Calculated properties

At the r²SCAN level, FrPdIO6 (P312) shows an E_f of -0.7 eV atom⁻¹.

According to r²SCAN, Li10N3Cl (P-6m2) has an effective mass of electrons of 0.40 m_e.

According to r²SCAN, TlAcBi2O6 (R3) has a theoretical Eg (direct) of 2.53 eV and a theoretical energy gap including spin-orbit interaction of 2.26 eV.

At the r²SCAN level, Ni2RhS4 (Imma) shows a Fermi-level DOS projected onto Ni 3d orbitals (per eV per Ni atom) of 0.62, a Fermi-level DOS projected onto Rh 4d orbitals (per eV per Rh atom) of 0.44 and a Fermi-level DOS projected onto S 3p orbitals (per eV per S atom) of 0.42.